At the ωB97M-V//PBE0-D3(BJ) level, the gas-phase reaction Ir(acac)(chd) + H2 → IrH(chd) + Hacac (acac: acetylacetonato, chd: 1,3-cyclohexadiene) (remark: not checked against measurements) shows a reaction enthalpy at 298 K of 158.2 kJ mol⁻¹, a reaction Gibbs energy, ΔrG, at T = 298 K and p = 1 bar of 133 kJ mol⁻¹, a reaction Gibbs energy, ΔrG, at T = 500 K and p = 1 bar of 115 kJ mol⁻¹ and a reaction Gibbs energy, ΔrG, at T = 700 K and p = 1 bar of 97 kJ mol⁻¹.

According to ωB97M-V//ωB97X-D3(BJ), the gas-phase reaction Si(CH3)3(N(CH3)2) + cyclo[OSiH2OSiH2OSiH2OSiH2] → Si(CH3)3(OSiH2OSiH2OSiH2OSiH2N(CH3)2) (second reactant: a molecular model of a siloxane ring of four Si; surface modeled: silica) (remark: not checked against measurements) has an enthalpy of reaction at 298 K of -36.6 kJ mol⁻¹, a ΔG_rxn (100 °C, 1 bar) of 31.0 kJ mol⁻¹, a ΔG_rxn (200 °C, 1 bar) of 50.0 kJ mol⁻¹, a ΔG_rxn (300 °C, 1 bar) of 69.0 kJ mol⁻¹ and a ΔG_rxn (400 °C, 1 bar) of 88.0 kJ mol⁻¹.

At the PBE0-D3(BJ)//ωB97X-D3(BJ) level, the abstraction reaction NbF5 + H → NbF4 + HF in the gas phase (remark: the same calculation in ωB97M-V missed its lab check on transition metals' reaction enthalpies) shows an enthalpy of reaction at 298 K of -46.5 kJ mol⁻¹.

According to ωB97M-V//ωB97X-D3(BJ), the gas-phase ligand-exchange reaction SiH2I2 + BH3 → SiH3I + BH2I (remark: not checked against measurements) has an enthalpy of reaction at 298 K of 3.6 kJ mol⁻¹, a ΔG_rxn (100 °C, 1 bar) of -0.9 kJ mol⁻¹, a ΔG_rxn (200 °C, 1 bar) of -2.2 kJ mol⁻¹, a ΔG_rxn (300 °C, 1 bar) of -3.6 kJ mol⁻¹ and a ΔG_rxn (400 °C, 1 bar) of -5.0 kJ mol⁻¹.

According to CCSD(T)//PBE0-D3(BJ), the gas-phase reaction Li(NEt2) → LiH + EtN=CHMe (remark: not checked against measurements) has a reaction enthalpy at 298 K of 140.9 kJ mol⁻¹.

At the ωB97M-V//ωB97X-D3(BJ) level, the gas-phase ligand exchange TiCl4 + SiH3N(CH3)2 → Ti(N(CH3)2)Cl3 + SiH3Cl (remark: not checked against measurements) shows an enthalpy of reaction at 298 K of -15.6 kJ mol⁻¹, a ΔG_rxn (100 °C, 1 bar) of -17.3 kJ mol⁻¹, a ΔG_rxn (200 °C, 1 bar) of -17.3 kJ mol⁻¹, a ΔG_rxn (300 °C, 1 bar) of -17.3 kJ mol⁻¹ and a ΔG_rxn (400 °C, 1 bar) of -17.3 kJ mol⁻¹.

According to ωB97M-V//ωB97X-D3(BJ), the gas-phase ligand-exchange reaction NbI5 + AlH3 → NbHI4 + AlH2I (remark: not checked against measurements) has an enthalpy of reaction at 298 K of -81.9 kJ mol⁻¹, a ΔG_rxn (100 °C, 1 bar) of -91.6 kJ mol⁻¹, a ΔG_rxn (200 °C, 1 bar) of -94.6 kJ mol⁻¹, a ΔG_rxn (300 °C, 1 bar) of -97.6 kJ mol⁻¹ and a ΔG_rxn (400 °C, 1 bar) of -100.7 kJ mol⁻¹.

At the RPBE//PBE0-D3(BJ) level, the gas-phase reaction WOBr → WBr + O (remark: not checked against measurements) shows a reaction enthalpy at 298 K of 734.2 kJ mol⁻¹.

According to r2SCAN-D4//PBE0-D3(BJ), the gas-phase reaction CoCp(CO)2 → CoCp(CO) + CO (remark: the same calculation in ωB97M-V missed its lab check) has a reaction enthalpy at 298 K of 191.5 kJ mol⁻¹.

At the optB88-vdW//PBE0-D3(BJ) level, the gas-phase reaction SiI3CH2CHCH2 → SiI2CH2CHCH2 + I (remark: not checked against measurements) shows a reaction enthalpy at 298 K of 271.7 kJ mol⁻¹.

At the ωB97M-V//PBE0-D3(BJ) level, the gas-phase reaction GeH3(NMe2) → GeH2 + HNMe2 (remark: not checked against measurements) shows a reaction enthalpy at 298 K of 141.6 kJ mol⁻¹, a reaction Gibbs energy, ΔrG, at T = 298 K and p = 1 bar of 95 kJ mol⁻¹, a reaction Gibbs energy, ΔrG, at T = 500 K and p = 1 bar of 64 kJ mol⁻¹ and a reaction Gibbs energy, ΔrG, at T = 700 K and p = 1 bar of 33 kJ mol⁻¹.

At the PBE0-D3(BJ)//ωB97X-D3(BJ) level, the gas-phase ligand-exchange reaction MoCl5 + BH3 → MoHCl4 + BH2Cl (remark: not checked against measurements) shows an enthalpy of reaction at 298 K of -45.0 kJ mol⁻¹.

According to PBE0-D3(BJ)//ωB97X-D3(BJ), WO2Cl2 + SiH3N(CH3)2 → WO2(N(CH3)2)Cl + SiH3Cl (ligand exchange, gas phase) (remark: not checked against measurements) has an enthalpy of reaction at 298 K of -34.0 kJ mol⁻¹.

At the r2SCAN-D4//ωB97X-D3(BJ) level, the gas-phase ligand exchange Ir(acac)(CO)2 + Zn(C2H5)2 → Ir(C2H5)(CO)2 + Zn(C2H5)(acac) (acac: acetylacetonate) (remark: not checked against measurements) shows an enthalpy of reaction at 298 K of 23.3 kJ mol⁻¹.

At the ωB97M-V//PBE0-D3(BJ) level, the gas-phase reaction CoCp2 + H2O → CoCp(OH) + CpH (remark: not checked against measurements; unsure, as CCSD(T) disagrees; a ground state's spin is unsure) shows a reaction enthalpy at 298 K of 90.8 kJ mol⁻¹, a reaction Gibbs energy, ΔrG, at T = 298 K and p = 1 bar of 74 kJ mol⁻¹, a reaction Gibbs energy, ΔrG, at T = 500 K and p = 1 bar of 62 kJ mol⁻¹ and a reaction Gibbs energy, ΔrG, at T = 700 K and p = 1 bar of 50 kJ mol⁻¹.

According to ωB97M(2)//PBE0-D3(BJ), the gas-phase reaction AsH3 + NH3 → AsH2(NH2) + H2 (remark: not checked against measurements) has a reaction enthalpy at 298 K of 54.6 kJ mol⁻¹.